compound & space group & case & functional & result \\
\hline
ordered Ta$_{0.4}$Nb$_{0.6}$C & Immm, #71 & uniaxial strain ∥ [100]: +0.75% & PET-OMAD-S (machine-learned potential) & energy relative to the unstrained cell 0.610 meV/atom; uniaxial stress, positive in tension 2.321 GPa \\
Ga$_5$AlP$_6$ & P3m1, #156 & (0001)-plane biaxial strain: -1% & DFT (PBE) & energy relative to the unstrained cell 2.487 meV/atom; mean in-plane stress, positive in tension -1.943 GPa \\